Computed values

Within DFT (PBE), PtCu2 (P-3m1) is found to have a volumetric mass density of 13.26 g/cm^3, a mean nearest-neighbour distance of 2.586 Å, an a of 2.699 Å, a c of 6.393 Å and a Pt-site bond length averaged over the 12 nearest neighbours of 2.697 Å.
Co<sub>3</sub>PtGeSi<sub>3</sub> (Pm) was studied in DFT (PBEsol), where its volumetric mass density equals 8.726 g/cm^3, its mean nearest-neighbour distance equals 2.292 Å, its a equals 5.247 Å, its cell length b equals 3.219 Å, its c equals 5.957 Å and its conventional-cell β equals 90.33 deg.
CaCu5-type LaCo<sub>5</sub> was studied in DFT (PBEsol), where its volumetric mass density equals 8.704 g/cm^3, its mean nearest-neighbour distance equals 2.496 Å, its a equals 4.932 Å, its c equals 3.927 Å and its average distance from the Co site to its first coordination shell equals 2.439 Å. Measurements on it find a density of 8.03 g/cm³ (approximate) and a = 5.105, c = 3.966 Å.
NiAs-type IrSn (P6<sub>3</sub>/mmc) was studied in DFT (PBEsol), where its volumetric mass density equals 13.44 g/cm^3, its mean nearest-neighbour distance equals 2.691 Å, its a equals 3.982 Å, its c equals 5.595 Å and its Ir-site bond length averaged over the 8 nearest neighbours equals 2.718 Å. When it is measured, a = 3.988, c = 5.567 Å (NiAs type).
Within DFT (PBEsol), Al5AsSb4 (R3m) is found to have a volumetric mass density of 4.129 g/cm^3, a mean nearest-neighbour distance of 2.605 Å, an a of 4.296 Å, a c of 52.62 Å and an Al-site bond length averaged over the 4 nearest neighbours of 2.632 Å.
Within rVV10, aluminum nitride (P6<sub>3</sub>/mmc) is found to have a volumetric mass density of 2.160 g/cm^3, a mean nearest-neighbour distance of 1.807 Å, an a of 3.130 Å, a c of 7.425 Å and an Al-site bond length averaged over the 3 nearest neighbours of 1.807 Å. In the lab, AlN (graphite-like (g-AlN), P63/mmc) shows a = 3.08 Å (film, few-monolayer epitaxial layer on nitrided Si(111)). In the lab, AlN (hexagonal, P63mc) shows a density of 3.26 g/cm³ (theoretical).
Within PBE+D3(BJ), ZrMo<sub>3</sub>S<sub>8</sub> (P-6m2) is found to have a volumetric mass density of 4.825 g/cm^3, a mean nearest-neighbour distance of 2.440 Å, an a of 3.239 Å, a c of 24.08 Å and a Zr-site bond length averaged over the 6 nearest neighbours of 2.503 Å.
Ba<sub>2</sub>ZrSnO<sub>6</sub> (P4/mmm) was studied in DFT (PBEsol), where its volumetric mass density equals 6.691 g/cm^3, its mean nearest-neighbour distance equals 2.247 Å, its a equals 5.870 Å, its c equals 4.182 Å and its Ba-site bond length averaged over the 12 nearest neighbours equals 2.942 Å.
body-centered cubic titanium was studied in DFT (PBE), where its volumetric mass density equals 4.620 g/cm^3, its mean nearest-neighbour distance equals 2.817 Å, its a equals 3.252 Å and its Ti-site bond length averaged over the 8 nearest neighbours equals 2.817 Å. In experiments on it, the density is 4.4 g/cm³ (β, bcc, high-temperature phase) and a = 3.307 Å (β (bcc), above 900 °C).
Within DFT (PBE), antifluorite disodium sulfide is found to have a volumetric mass density of 1.835 g/cm^3, a mean nearest-neighbour distance of 2.841 Å, an a of 6.561 Å and a min. NN distance for Na of 2.841 Å. When it is measured, the density is 1.856 g/cm³ (293 K) and a = 6.53 Å (fluorite, X-ray diffraction).
In<sub>2</sub>B<sub>2</sub>N<sub>3</sub>P (P3m1) was studied in r2SCAN+D3(BJ), where its volumetric mass density equals 5.115 g/cm^3, its mean nearest-neighbour distance equals 1.996 Å, its a equals 2.703 Å, its c equals 16.64 Å and its average distance from the In site to its first coordination shell equals 2.690 Å.
Al<sub>3</sub>BAs<sub>4</sub> (P-43m) was studied in DFT (PBE), where its volumetric mass density equals 3.875 g/cm^3, its mean nearest-neighbour distance equals 2.286 Å, its a equals 5.515 Å and its average distance from the As site to its first coordination shell equals 2.177 Å.